Formula & Symmetry & Theory & Remark & Result & experimental value \\
\hline
hexagonal In₅S₄Sc & P6₃/mmc & r²SCAN+rVV10 & - & calculated density 5.14 g/cm^3; decomposition energy (negative if stable) 117 meV/atom; cohesive energy of the solid 3.77 eV/atom; D(EF) 0.19 per eV per atom & - \\
XeBr2 & P4/m & r²SCAN+rVV10 & - & heat of formation -0.03 eV/atom & - \\
hexagonal F₆SeZn & P6₃mc & r²SCAN+rVV10 & - & V/N 12.9 Å^3/atom & - \\
Ga2TeSe2 & I41md & r²SCAN+rVV10 & - & theoretical electronic band gap 2.02 eV & - \\
Mn5Ge & Cmmm & PBEsol+DMFT at 600 K with a fixed double counting & - & magnetic-ion character at the poorer band edge in DMFT, set to 0 if gapless or if a wide band determines the gap 0.00 %; mean long-time local moment on manganese in dynamical mean-field theory 3.10 Bohr magnetons & - \\
Cu3GeO4 & C2/m & HSE06 hybrid DFT & - & heat of formation -1.01 eV/atom & - \\
monoclinic CoO₅V₂ & C2/c & r²SCAN+U & - & maximum local moment m_max 2.60 Bohr magnetons; saturation magnetization 0.60 T; energetic preference for ferromagnetism over the lowest-lying alternative ordering 2 meV per magnetic atom & - \\
CuInSnGeAs4 & I-4 & r2SCAN meta-GGA & - & net magnetization 0.00 μ_B/atom & - \\
GeSeS & P21/c & r²SCAN+rVV10 & - & calculated density 3.75 g/cm^3; cohesive energy of the solid 3.62 eV/atom & GeSeS (α): density = 4 g/cm³ \\
orthorhombic Ir₃Mn₅ & Cmmm & r2SCAN meta-GGA & - & calculated density 12.80 g/cm^3; decomposition energy (negative if stable) 5 meV/atom; cohesive energy of the solid 5.10 eV/atom; D(EF) 0.43 per eV per atom & - \\
(101̄2) trigonal mercuric telluride surface & P3̄m1 & r²SCAN+rVV10 & perhaps lowered by a distortion & surface energy σ 0.22 J/m2 & - \\
monoclinic Bi₄CaHg₂Mg₃ & P2/m & r²SCAN+rVV10 & - & net magnetization 0.00 μ_B/atom & - \\